DFT results

formula, space group, method, formation energy from the elements [eV per atom]
orthorhombic HfNa₂Rb₂S₄, #21, HSE06 hybrid DFT, -1.43